r²SCAN predicts that an O atom (bonded to 1 Ga and 2 Zn; to 1 In, 1 Ga and 2 Zn without the defect; 2.46 Å from the defect) at an O vacancy (charge +2; the missing O was bonded to 1 Ga and 2 Zn; nearest metals Zn at 2.2 Å, Zn at 2.4 Å, Ga at 2.5 Å, Ga at 2.7 Å and Ga at 2.7 Å) in a-InGaZnO$_4$ model prepared by cooling at 270 K/ps (remark: not checked against measurements; a learned potential made the glass; includes a lasting rearrangement of the glass; without the cell's charged background, about 0.2 eV higher per unit of positive charge; with the core hole its sign may differ) has an initial-state contribution to the O 1s binding energy shift from the average over O atoms in the defect-free film of 0.65 eV and an O 1s BE shift (initial state only, same atom, defective minus pristine) of 0.18 eV.